First-principles data

At the r2SCAN+rVV10 level, orthorhombic KSrBi (Pnma, orthorhombic) shows a bulk-to-shear modulus ratio of 1.95, a longitudinal wave velocity of 2.72 km s⁻¹, a speed of sound (transverse waves) of 1.50 km s⁻¹, an average speed of sound of 1.67 km s⁻¹, a TD of 144 K and a minimum lattice thermal conductivity κ_min of 0.27 W m⁻¹ K⁻¹. At the r2SCAN meta-GGA level, Mg3PdAl3Sn2 (P-62m) shows a mean atoms-in-molecules (AIM) basin volume for Mg of 6.9 Å3, a mean atoms-in-molecules (AIM) basin volume for Pd of 36.6 Å3, a mean atoms-in-molecules (AIM) basin volume for Al of 12.6 Å3 and a mean atoms-in-molecules (AIM) basin volume for Sn of 42.2 Å3. At the r2SCAN+rVV10 level, orthorhombic YSc₂Te (Cmcm, orthorhombic) shows a 5p-projected electron count per Te site in the occupied bands of 4.4 and a mean energy of the filled tellurium 5p states measured from the Fermi level of -4.67 eV. According to r2SCAN+U, La2MnCrO6 (P-1) has an E_form of -3.08 eV atom⁻¹. According to r2SCAN meta-GGA, CoAl2Cr3S8 (R3m) has an occupied S 3p band center relative to the valence band maximum of -4.14 eV. According to r2SCAN meta-GGA, Li2ZnSiSe4 (Pc) has a CBM effective mass of 0.86 mₑ. At the r2SCAN meta-GGA level, tetragonal Y₂Pt₃CuSi₄ (P4̄m2, tetragonal) shows an imaginary part of the dielectric constant due to interband transitions at 0.5 eV of 44, an imaginary part of the dielectric constant due to interband transitions at 0.75 eV of 28, an imaginary part of the dielectric constant due to interband transitions at 1 eV of 23, an imaginary part of the dielectric constant due to interband transitions at 1.25 eV of 21, an imaginary part of the dielectric constant due to interband transitions at 1.5 eV of 18 and an imaginary part of the dielectric constant due to interband transitions at 2 eV of 9.5. At the r2SCAN meta-GGA level, hexagonal TiB₂ shows an imaginary part of the dielectric constant due to interband transitions at 3 eV of 14 and an imaginary part of the dielectric constant due to interband transitions at 5 eV of 8.9. At the r2SCAN shifted to the HSE06 gap level, monoclinic EuH₂P₂O₇ (C2/c, monoclinic) shows a static index of refraction (electronic only) of 1.55, an ε∞ of 2.40, a real part of the complex refractive index at 589 nm of 1.57, a long-wavelength birefringence of 0.057, a birefringence at a wavelength of 589 nm of 0.058 and an Abbe value of 48. At the HSE06 hybrid DFT level, orthorhombic Ce₃AgS₆ (Cmc2₁, orthorhombic) shows a calculated direct band gap of 0.26 eV. According to r2SCAN meta-GGA, hexagonal SrFe₆Ge₆ (P6/mmm, hexagonal) has a G of 74.6 GPa, a Young's modulus (Y) of 183 GPa, a negative ratio of transverse to axial strain of 0.23, a density of 7.44 g/cm³, an inverse volume compressibility of 112 GPa and a universal anisotropy index (5G_V/GR + KV/KR − 6) of 0.31. At the r2SCAN meta-GGA level, ScFe2BP (I4mm) shows a net magnetization of 0.95 μB per atom.